1. Pt2NiAg2Cu7 (Pmmm), under biaxial strain of -3.6% in the (001) plane, other dimensions fixed: DFT-PBEsol average nearest-neighbor distance ⟨d_NN⟩ 2.507 Å, shortest Cu–X distance (X in the first shell) 2.490 Å, longest Cu–X distance (X = first-shell neighbor) 2.704 Å
2. In3GaSe3S (P3m1), +2% biaxial strain in the (0001) plane, other dimensions held: PBE+D3(BJ) average nearest-neighbor distance ⟨d_NN⟩ 2.603 Å, shortest S–X distance (X in the first shell) 2.564 Å, longest S–X distance (X = first-shell neighbor) 2.564 Å
3. MnCo7 (P4/mmm), +4.5% uniaxial strain along [100], other dimensions held: DFT-PBEsol average nearest-neighbor distance ⟨d_NN⟩ 2.428 Å, shortest Mn–X distance (X in the first shell) 2.470 Å, longest Mn–X distance (X = first-shell neighbor) 2.527 Å
4. AuCuO (Cmme), using the InCuO cell parameters: DFT (LDA) average nearest-neighbor distance ⟨d_NN⟩ 1.987 Å, mean distance between the gold site and the 2 closest atoms 2.289 Å
5. Rh2O3 (R-3c), +1.5% biaxial strain in the (10-10) plane, other dimensions held: DFT-PBE average nearest-neighbor distance ⟨d_NN⟩ 2.073 Å, shortest O–X distance (X in the first shell) 2.073 Å, longest O–X distance (X = first-shell neighbor) 2.106 Å
6. Ge5Sn3 (P3m1), under biaxial strain of -3% in the (11-20) plane, other dimensions fixed: DFT-PBE average nearest-neighbor distance ⟨d_NN⟩ 2.527 Å, shortest Ge–X distance (X in the first shell) 2.436 Å, longest Ge–X distance (X = first-shell neighbor) 2.629 Å
7. Sc3Al2N5 (R-3m), under biaxial strain of +2.4% in the (0001) plane, other dimensions fixed: DFT-PBE average nearest-neighbor distance ⟨d_NN⟩ 2.192 Å, shortest Al–X distance (X in the first shell) 2.151 Å, longest Al–X distance (X = first-shell neighbor) 2.153 Å
8. YSc2InN4 (Pmm2), under biaxial strain of +2% in the (001) plane, other dimensions fixed: DFT-PBEsol average nearest-neighbor distance ⟨d_NN⟩ 2.290 Å, shortest Y–X distance (X in the first shell) 2.364 Å, longest Y–X distance (X = first-shell neighbor) 2.405 Å
9. ScAlO3 (C2/m), on the lattice of GaAlO3: DFT (LDA) average nearest-neighbor distance ⟨d_NN⟩ 1.869 Å, mean distance between the scandium site and the 4 closest atoms 1.926 Å
10. Mn3SnC (Pm-3m), using the Mn3GeC cell parameters: DFT-PBE average nearest-neighbor distance ⟨d_NN⟩ 2.052 Å, mean distance between the tin site and the 12 closest atoms 2.680 Å
11. monoclinic GaAlO3 (C2/m), under biaxial strain of +1.5% in the (001) plane, other dimensions fixed: DFT-PBEsol average nearest-neighbor distance ⟨d_NN⟩ 1.821 Å, shortest Ga–X distance (X in the first shell) 1.950 Å, longest Ga–X distance (X = first-shell neighbor) 2.093 Å
12. FeCuO4, isolated sheet: DFT-PBEsol average nearest-neighbor distance ⟨d_NN⟩ 1.841 Å, out-of-plane distance between the outermost atoms 2.205 Å, lattice parameter a 2.740 Å, cell parameter along the b axis 5.438 Å, mean distance between the copper site and the 6 closest atoms 2.058 Å
13. In2GaAs3 (Imm2), using the In2GaSb3 cell parameters: DFT-PBEsol average nearest-neighbor distance ⟨d_NN⟩ 2.699 Å, mean distance between the arsenic site and the 4 closest atoms 2.766 Å
14. A15 Nb3Au, ε = -3% along [111], all other strain components zero: DFT-r2SCAN average nearest-neighbor distance ⟨d_NN⟩ 2.655 Å, shortest Nb–X distance (X in the first shell) 2.581 Å, longest Nb–X distance (X = first-shell neighbor) 3.227 Å
15. HfTi2SiO8 (Pm), +3% uniaxial strain along [010], other dimensions held: DFT-r2SCAN average nearest-neighbor distance ⟨d_NN⟩ 1.907 Å, shortest Si–X distance (X in the first shell) 1.740 Å, longest Si–X distance (X = first-shell neighbor) 1.941 Å
16. Ba2ZrTiO6 (I4/mmm), using the Sr2ZrTiO6 cell parameters: DFT-PBEsol average nearest-neighbor distance ⟨d_NN⟩ 2.122 Å, mean distance between the barium site and the 12 closest atoms 2.826 Å
17. MnSe (I-4m2), under biaxial strain of -3.6% in the (110) plane, other dimensions fixed: DFT-PBE average nearest-neighbor distance ⟨d_NN⟩ 2.456 Å, shortest Se–X distance (X in the first shell) 2.456 Å, longest Se–X distance (X = first-shell neighbor) 2.456 Å
18. VSe2, isolated sheet: DFT-PBE average nearest-neighbor distance ⟨d_NN⟩ 2.498 Å, out-of-plane distance between the outermost atoms 3.154 Å, lattice parameter a 3.356 Å, mean distance between the vanadium site and the 6 closest atoms 2.498 Å
19. Sc2Cd3SnO8 (Cm), +3% uniaxial strain along [001], other dimensions held: DFT-r2SCAN average nearest-neighbor distance ⟨d_NN⟩ 2.101 Å, shortest O–X distance (X in the first shell) 1.993 Å, longest O–X distance (X = first-shell neighbor) 2.379 Å
20. WTaN2 (P3m1), on the lattice of WMoN2: DFT-PBEsol average nearest-neighbor distance ⟨d_NN⟩ 1.958 Å, mean distance between the tantalum site and the 4 closest atoms 2.042 Å
21. weberite-type Na2NiAlF7, strained +3.6% in shear between [100] and [001]: DFT-PBEsol average nearest-neighbor distance ⟨d_NN⟩ 1.933 Å, shortest Ni–X distance (X in the first shell) 1.958 Å, longest Ni–X distance (X = first-shell neighbor) 1.990 Å
22. WMo4 (I4/m), under biaxial strain of +1.5% in the (100) plane, other dimensions fixed: DFT (LDA) average nearest-neighbor distance ⟨d_NN⟩ 2.713 Å, shortest Mo–X distance (X in the first shell) 2.711 Å, longest Mo–X distance (X = first-shell neighbor) 2.736 Å
23. MoSSe, isolated sheet, using the GeSSe cell parameters: DFT-PBE average nearest-neighbor distance ⟨d_NN⟩ 2.506 Å, out-of-plane distance between the outermost atoms 2.986 Å, mean distance between the molybdenum site and the 6 closest atoms 2.531 Å
24. WTiO4 (Cmmm), strained +2.25% in shear between [100] and [010]: DFT-PBEsol average nearest-neighbor distance ⟨d_NN⟩ 1.971 Å, shortest Ti–X distance (X in the first shell) 1.962 Å, longest Ti–X distance (X = first-shell neighbor) 1.994 Å